Calculated properties

Q: What does r2SCAN give for an In atom (bonded to 6 O; 3.88 Å from the defect) at interstitial H (charge -1; as H on metal; nearest metals In at 1.9 Å, In at 2.0 Å, Ga at 3.2 Å, Ga at 3.3 Å and In at 3.3 Å) in amorphous InGaZnO_x (In/Ga/Zn molar ratio 2/1/1) (remark: such values missed their lab check, which had only other elements; a learned potential made the glass; usually not the lowest form at this charge)?
A: The quadrupole coupling C_Q of ¹¹⁵In is 316 MHz and the field-gradient asymmetry η is 0.85.

Q: What does transition-state theory on rev-vdW-DF2//r2SCAN+rVV10 give for the reaction [C6H6N]* + HfCl4 → Cl* + [C6H6N]HfCl3 at a full inhibitor layer of aniline (bound by aniline + OH* → C6H6N* + H2O; 4.2 per nm²) on amorphous HfO2 with 6.7×10¹⁴ OH/cm² (1.19 nm² supercell, gas pressure 10 Pa) (remark: not checked against measurements; from a constrained structure, not a true saddle; one patch of a glass that a learned potential made; with estimated vibrations)?
A: The log10 of the net rate per site in s⁻¹, ignoring competing reactions (150 °C) is -11.3, the log10 of the net rate per site in s⁻¹, ignoring competing reactions (250 °C) is -9.5 and the log10 of the net rate per site in s⁻¹, ignoring competing reactions (350 °C) is -8.3.

Task: estimate the r2SCAN with a full core hole result for an O atom (neighbours Zn at 1.94 Å (which has 3 O), In at 2.09 Å (6 O), In at 2.16 Å (6 O); 3.1 Å from the defect) at an O vacancy (charge 0; the missing O was bonded to 1 In, 1 Ga and 1 Zn; nearest metals Zn at 1.5 Å, Ga at 1.7 Å, In at 2.7 Å, Zn at 3.2 Å and Zn at 3.4 Å) in amorphous In-Ga-Zn oxide (In:Ga:Zn = 5:1:6) (1 eV broadening, energy scale calibrated to ZnO's measured peak) (remark: such values missed their lab check; a learned potential made the glass; it may ionize in a larger cell).
Answer: peak energy of the O K-edge absorption (5th of 5 peaks) 544.4 eV

Task: estimate the ωB97M-V//ωB97X-D3(BJ) result for the gas-phase dissociative electron attachment e⁻ + W(OMe) → W⁻ + OCH3 (remark: not checked against measurements; includes a large, rough spin-orbit shift; a ground state's spin is unsure).
Answer: thermochemical threshold energy at 0 K 3.06 eV

Task: estimate the r2SCAN (VASP) result for the Cu interstitial at the (6,2) double Shockley stacking fault on the (0001) plane in hexagonal SiC (P63mc) (4H host, Zhdanov sequence running toward the Si-terminated surface, +1 charge state, energy zero at its ground-state bulk site on the polar SF's lower-energy side) (remark: not checked against measurements; uncertain by about 0.01 eV from the potential step across the fault).
Answer: site energy (0.3 Å from the fault's middle towards the anion face, beside 4 Si and 6 C) 1.724 eV, site energy (0.3 Å from the fault's middle towards the cation face, beside 4 C) 0.114 eV, site energy (2.2 Å from the fault's middle towards the anion face, beside 4 C) 0.051 eV, site energy (2.2 Å from the fault's middle towards the cation face, beside 4 Si and 6 C) 1.791 eV, site energy (2.8 Å from the fault's middle towards the anion face, beside 4 Si and 6 C) 1.653 eV and site energy (2.8 Å from the fault's middle towards the cation face, beside 4 C) 0.181 eV

Q: What does r2SCAN give for Ta-for-Cu substitution in amorphous Cu50Ta50 (mean of the per-site values) (remark: not checked against measurements; a learned potential made the glass; some hops differ from the host atom's; only 2 sites gave a value; sites were chosen for an easy hop of the host's atom)?
A: The binding energy to a neighbouring Cu vacancy (positive if they attract) is 0.56 eV.

Q: What does r2SCAN+rVV10 give for an IrAl(001)/PbTiO3(001)/IrAl(001) capacitor (P4mm film, Ir-terminated electrodes) under short-circuit boundary conditions (16 cation planes thick, ending in TiO2 below and PbO above, CsCl-type IrAl strained to fit the film, abrupt single-domain model, polarized toward the top interface, at the interface that the polarization points away from) (remark: not checked against measurements; the electrode is strained by up to 8.3%)?
A: The areal density of contacts from the film's O to the electrode's Ir is 13.3 per nm², the shortest length of contacts from the film's O to the electrode's Ir is 2.06 Å, the mean length of contacts from the film's O to the electrode's Ir is 2.06 Å, the areal density of contacts from the film's Ti to the electrode's Ir is 26.6 per nm², the shortest length of contacts from the film's Ti to the electrode's Ir is 3.06 Å and the mean length of contacts from the film's Ti to the electrode's Ir is 3.07 Å.

Q: What does r2SCAN give for a free-standing (110) slab, 0.7 nm thick, of cubic Nb (Im-3m) (3-layer slab at 300 K, current in the [1-1-1] direction) (remark: not checked against measurements)?
A: The ballistic conductance per width (Fermi level shifted by -0.2 eV) is 13.6 G₀/nm, the ballistic conductance per width (Fermi level shifted by -0.1 eV) is 12.7 G₀/nm, the ballistic conductance per width (Fermi level shifted by +0.1 eV) is 13.2 G₀/nm and the ballistic conductance per width (Fermi level shifted by +0.2 eV) is 13.5 G₀/nm.

Task: estimate the transition-state theory on RPBE//r2SCAN+rVV10 result for the etch step (*N)2(*NH)SiF + H2O(g) + H2O(g) → (*N)2SiF(OH)···*NH2 + H2O(g) (H2O adding across the Si-N back bond (to *NH), with a second H2O as the proton's relay) on β-Si3N4(0001) with a NH2 coverage of 6.0 nm⁻² and a NH coverage of 6.0 nm⁻² (cell area 1.50 nm²) (remark: r2SCAN+rVV10 missed its lab check on barriers; a lower path may exist).
Answer: log10 of the rate constant of crossing the barrier in s⁻¹ (from the adsorbed state, 25 °C) -24.3 and log10 of the rate constant of crossing the barrier in s⁻¹ (from the adsorbed state, 250 °C) -9.0

Task: estimate the RPBE ΔSCF on r2SCAN+rVV10 geometries result for a surface Ir atom (bonded to 9 Ir, and to Cl of the adsorbate; 1.2 Å below the adsorbate-free surface's top heavy atom; one of 2 alike) beside reacted SiH2Cl2 (split into ClHSi (on Ir and O), OH (with O from the slab, with no bond to the surface) and Cl (on Ir)) on Ir(111), with a quarter layer of O in fcc hollows (2×2) (coverage 0.98 per nm²) (remark: its lab check passed, but had no case like this; other products may be lower).
Answer: core-level Ir 4f7/2 binding energy (from the Fermi level, calibrated to one measured line) 60.48 eV and core-level Ir 4f7/2 binding-energy shift (relative to the substrate's own line) -0.32 eV

Q: What does DD-PBE0 on r2SCAN geometries give for an extra Zn atom in amorphous SiO2 with one OH group per six Si (q = +2, midgap Fermi level, mean over the most stable site in each supercell) (remark: not checked against measurements; the glass is a bond-switching model)?
A: The solution energy (against a free Zn atom) is -0.89 eV.

Q: What does r2SCAN+rVV10 give for a shorted capacitor of polar (Pca21) Hf0.5Zr0.5O2 (001) between Mo(110) electrodes (8 cation planes thick, ordered alloy, bcc Mo strained to fit the film, abrupt single-domain model, polarization counted from cubic fluorite, with 1/2 H added for each outermost cation at its top interface, polarized toward the top interface) (remark: not checked against measurements)?
A: The out-of-plane zero-field polarization of the structure in the film's middle (counted from cubic fluorite) is 57.0 μC/cm², the electric displacement field in the film's middle is 57.3 μC/cm², the out-of-plane strain in the film's middle (relative to the bulk at the same in-plane lattice) is -0.1 % and the mean out-of-plane polar cation-anion offset in the bulk is 0.29 Å.

Q: What does RPBE//rev-vdW-DF2 give for HCN adsorbed on Mo/Si-terminated tetragonal MoSi2(110) (remark: the same calculation in rev-vdW-DF2 missed its lab check)?
A: The adsorption energy (negative if bound) is -1.48 eV and the formation energy (against CH4(g), NH3(g) and H2(g)) is 1.72 eV.

Q: What does r2SCAN+rVV10 give for a surface O atom (bonded to 3 Mo, and to Si of the adsorbate; 0.3 Å above the adsorbate-free surface's top heavy atom; one of 2 alike) beside reacted SiH2I2 (split into SiH2 (on O) and 2 × I (on Mo)) on Mo(110), with half a layer of O in threefold hollows (2×1) (coverage 0.89 per nm²) (remark: other products may be lower)?
A: The shortest bond length O-Mo is 2.14 Å, the longest bond length O-Mo is 2.36 Å and the bond length O-Si (to the adsorbate) is 1.67 Å.

Q: What does PBEsol ΔSCF on r2SCAN+rVV10 geometries give for a surface O atom (bonded to H and Al; level with the surface's top heavy atom; one of 7 alike) of hydroxylated α-Al2O3(0001) (5.1 terminal OH/nm², 5.1 bridging OH/nm²)?
A: The core-level O 1s binding energy (from the vacuum level, calibrated to one measured line) is 537.00 eV and the core-level O 1s binding-energy shift (relative to the substrate's own line) is 0.49 eV.

Task: estimate the LAK result for hexagonal CaGa2 (P63/mmc) (r2SCAN-relaxed structure).
Answer: mean Fermi velocity 6.35 ×10⁵ m/s

Task: estimate the r2SCAN+rVV10 result for B3-type GaN with B at 6.25% cation-site occupancy (0 GPa, Ga45B3N48 quasirandom supercell, single configuration) (remark: not checked against measurements).
Answer: energy relative to the wurtzite phase 12.0 meV per formula unit

Task: estimate the ωB97M-V/SMD//B3LYP-D4 with no outer waters result for Ce(HO2)3(H2O)4⁺ (aq) (roughly bicapped square antiprismatic, singlet, ligand bound by 3 O and 3 OH, protonated at coordinated O ×3; ligand, in any protonation state: peroxide).
Answer: intrinsic atomic orbital charge on Ce 1.23 e, mean intrinsic atomic orbital charge per HO2 ligand -0.31 e, mean intrinsic atomic orbital charge per water ligand 0.18 e and intrinsic atomic orbital charge on the most positive H 0.431 e

Task: estimate the LAK on r2SCAN geometries result for a Zn atom (neighbours O at 1.91, 1.92 and 1.95 Å; H at 1.77 Å; nearest metal Zn at 2.90 Å; 1.69 Å from the defect) at an O vacancy holding one H (charge -1; as H on metal; the missing O was bonded to 1 In and 3 Zn; nearest metals Zn at 1.7 Å, In at 2.0 Å, Zn at 2.3 Å, Zn at 3.1 Å and Zn at 3.2 Å) in amorphous InGaZnO4 of low density (4.75 g/cm³) (remark: such values missed their lab check; a learned potential made the glass; it may ionize in a larger cell; metals trap two of the electrons, and in HSE06 such forms are almost never as stable as charge +1).
Answer: quadrupole coupling C_Q of ⁶⁷Zn 22.0 MHz and field-gradient asymmetry η 0.37

Q: What does r2SCAN+rVV10 give for a surface O atom (bonded to H and Si, and to Hf of the adsorbate; level with the adsorbate-free surface's top heavy atom) beside the adsorbed product of the step O-HfCl(OH)2* + H2O → O-Hf(OH)3* + HCl (earlier: HfCl4 binds at O-H and loses Cl as HCl, then H2O replaces the grafted group's Cl with OH, releasing HCl (twice)) on α-cristobalite SiO2(101) slab with single (Q3) silanols at a coverage of 4.9 nm⁻² (0.61 nm⁻² coverage) (remark: the product may have lower forms)?
A: The bond length O-H is 0.97 Å, the bond length O-Si is 1.67 Å and the bond length O-Hf (to the adsorbate) is 2.36 Å.

Q: What does PBEsol on r2SCAN geometries give for In migration by the vacancy mechanism in NiSi (Pnma) (on Si's site, paired with a vacancy of Si, axes b < a < c) (remark: not checked against measurements; an upper bound; activation energies built on it missed their lab check)?
A: The migration barrier (along [010]) is 1.60 eV, the upper bound on the migration barrier (in all three dimensions) is 1.89 eV and the top of the highest hop in which the guest moves (above the lowest guest-vacancy pair) is 0.42 eV.

Q: What does ωB97M-V//ωB97X-D3(BJ) give for the gas-phase dissociative ionization e⁻ + Mg(OMe) → Mg⁺ + OCH3 + 2 e⁻ (remark: not checked against measurements)?
A: The thermochemical threshold energy at 0 K is 9.92 eV.

Task: estimate the scalar-relativistic r2SCAN result for an isolated pair of neutral Tc and In atoms (lowest electronic state found, relative to the separate atoms) (remark: not checked against measurements).
Answer: interaction energy (0.35 Å apart) 8336.8 eV, interaction energy (0.4 Å apart) 5714.3 eV, interaction energy (0.45 Å apart) 4086.4 eV, interaction energy (0.5 Å apart) 3026.9 eV, interaction energy (0.6 Å apart) 1735.3 eV and interaction energy (0.7 Å apart) 1005.2 eV

Task: estimate the RPBE on rescaled r2SCAN geometries result for one nitrogen atom introduced into the amorphous Ti37Al27C36 structure (average over simulation cells, lowest-energy site half occupied, in equilibrium with N2 treated as an ideal gas) (remark: not checked against measurements; the glass itself settled at a site, which makes this unsure; a learned potential made the glass).
Answer: log10 of the gas pressure in bar (25 °C) -44.6, log10 of the gas pressure in bar (100 °C) -33.9 and log10 of the gas pressure in bar (400 °C) -14.9